DFT results

ScZr2N3 (P63/mmc) by r2SCAN+rVV10, for the best-conducting or the mean polarisation (remark: above a zero of ε1 at 2.52 eV that is too damped to count) -> lowest plasmon excitation energy (polarization-averaged or polarized along the best-conducting direction) 14.75 eV
Mg2HgZnSb4 (Pc, monoclinic) by HSE06 -> calculated E_gap 0.70 eV
AgAlTe2 (P-4m2, tetragonal), temperature: 300 by Boltzmann equation in r2SCAN+rVV10 -> κl,avg (300 K, phonon BTE, r2SCAN) 2.28 W m⁻¹ K⁻¹, vdW-corrected r2SCAN phonon thermal conductivity κph in the direction of poorest heat conduction at 300 K 1.62 W m⁻¹ K⁻¹, r2SCAN+rVV10 anisotropy ratio (max/min) of the lattice thermal conductivity at 300 K 1.6, mean relative phonon linewidth at 300 K (dispersion-corrected r2SCAN) 3.4 %, off-diagonal share of the lattice thermal conductivity at 300 K from r2SCAN Boltzmann transport 2.71 %
2H-ZnS, gap: G0W0, wavelength: 193, thickness: 500 by r2SCAN with independent particles and G0W0's gap, where absorption reaches 1 per μm -> photon energy at α = 1 × 10⁴ cm⁻¹ 3.71 eV
BaCdTe2 (P3m1) by r2SCAN+rVV10 -> theoretical density 5.31 g/cm³, E_compound − E_competing phases 161 meV atom⁻¹, cohesive energy 3.30 eV/atom
PdPtBe4 (F222, orthorhombic), spin-orbit: if heavy by Ziman's formula (on r2SCAN's electron-phonon coupling, with PBEsol's spin-orbit correction) -> phonon-limited TCR at 300 K 0.439 % per K
Pd2Pt(010) surface (C2/m, monoclinic) by r2SCAN+rVV10 -> specific surface energy 2.27 J/m2
KNaMg2F6(110) surface (Fm-3m, cubic) by r2SCAN+rVV10 -> specific surface energy 0.88 J/m2
CuAu2TaTe4 (P-42m) by DD-r2SCANH with spin-orbit coupling -> calculated E_gap 1.45 eV
KYMg4Se4S2 (P-3m1, trigonal) by HSE06 -> calculated E_gap 2.90 eV
CdTc2O8 (P-3m1, trigonal) by HSE06 with spin-orbit coupling where it matters, averaged at 300 K, over all directions -> HSE06 mean hole effective mass mh* 3.62 m_e
Al2Mo3O8 (P63mc) by r2SCAN -> volume per atom 10.3 Å3/atom
AlF3 (P6_322, hexagonal), temperature: 300 by Boltzmann equation in r2SCAN -> κl,avg (300 K, phonon BTE, r2SCAN) 23.83 W m⁻¹ K⁻¹, r2SCAN phonon thermal conductivity κph in the direction of poorest heat conduction at 300 K 19.7 W m⁻¹ K⁻¹, max-to-min anisotropy ratio of the phonon thermal conductivity at 300 K from r²SCAN BTE calculations 1.63, average phonon broadening relative to mode frequency at 300 K from the BTE with the r2SCAN functional 0.77 %, off-diagonal share of the lattice thermal conductivity at 300 K from r2SCAN Boltzmann transport 1.70 % [lab value: AlF3 (phase not stated): thermal conductivity = 0.31 W/(m K) (cross-plane, 0.194-0.544 um film on sapphire)]
PtSbAs (P213) by r2SCANh -> calculated E_gap 0.52 eV
La2BiV3O12 (P-1) by r2SCAN -> heat of formation -2.88 eV/atom
Zr6TiN6H2 (R-3m) by r2SCAN -> bulk modulus K 237 GPa
ZnNiMn2O6 (R3, rhombohedral), double counting: following, bands: r2scan, kelvin: 600, wavelength: 633 by r2SCAN+DMFT at 600 K with no U on the anions -> PM-state gap in the DMFT optical-response calculation 1.9 eV, DMFT reflectance at 633 nm 23 %, optical absorption coefficient α at λ = 633 nm (DMFT) 3.4 per μm, E(α = 5 μm⁻¹) in DMFT (insulator) 2.1 eV, DMFT-calculated solar absorptivity at a film thickness of 200 nm 34 %
TaW2ReS8 (Amm2, orthorhombic) by r2SCAN with independent particles and HSE06's gap, at long wavelengths -> Δn(ω→0) in the IPA 0.672, long-wavelength refractive index (IPA) 3.17
ScCu3Ga2 (P-3m1, trigonal) by r2SCAN -> volume per atom 14.6 Å3/atom
MgTiWO6 (R3) by r2SCAN -> heat of formation -2.78 eV/atom
FeRh3Ga4 (Im-3m, cubic) by PBEsol -> theoretical density 10.29 g/cm³, E_compound − E_competing phases 23 meV atom⁻¹, total density of states (TDOS) at EF 0.28 per eV per atom
CdZnSn2As4 (I-4, tetragonal) by HSE06 -> calculated smallest direct band-gap energy Eg,dir 0.34 eV
SmPd4Au5 (P4/m, tetragonal) by phonons alone in r2SCAN, at 300 K -> mean free path of conduction electrons at 300 K with the r2SCAN meta-GGA 16.1 nm
Rb2Ra5Pd2Te2 (P-3m1) by r2SCAN+rVV10 -> volume per atom 53.2 Å3/atom